According to PBEsol, Na3Br2Cl (Cmcm) has an electron effective mass of 0.33 m_e.